First-principles data

Crystal; Symmetry; System; Functional; Result
Ga₅As₄Sb; Cm, No. 8; +1.5% uniaxial strain parallel to [010]; GFN1-xTB (tight binding); "energy relative to the unstrained cell 1.255 meV/atom; uniaxial stress, positive in tension 1.046 GPa"
PdRuGe₂; Pmn2₁, No. 31; (100) biaxial strain, ε = -0.75%; RPBE; "energy relative to the unstrained cell 1.547 meV/atom; mean in-plane stress, positive in tension -2.019 GPa"
GaIn₅As₆; Cm, No. 8; +3% shear, axes [001] and [010]; GGA-PBE; "energy relative to the unstrained cell 2.242 meV/atom; shear stress 0.866 GPa"
Fe2Pt2Co3; I4/mmm; -1.5% biaxial strain in the (100) plane; MACE-MPA-0 (machine-learned potential); "energy relative to the unstrained cell 7.086 meV/atom; mean in-plane stress, positive in tension -5.966 GPa"
GdCuSb2; P4/nmm; -1% biaxial strain in the (100) plane; CHGNet 0.3.0 (machine-learned potential); "energy relative to the unstrained cell 0.888 meV/atom; mean in-plane stress, positive in tension -0.632 GPa"
PbGe₅; C2/m, No. 12; +1.5% uniaxial strain parallel to [100]; PET-MAD-S 1.6 (machine-learned potential); "energy relative to the unstrained cell 1.314 meV/atom; uniaxial stress, positive in tension 1.085 GPa"
Ti2TaNbAl12; Pmmm; +2% uniaxial strain along [100]; SevenNet-l3i5 (machine-learned potential); "energy relative to the unstrained cell 0.842 meV/atom; uniaxial stress, positive in tension 0.859 GPa"
CdZn2O3; I-4m2; +1.5% biaxial strain in the (001) plane; DFT-LDA; "energy relative to the unstrained cell 1.358 meV/atom; mean in-plane stress, positive in tension 1.148 GPa"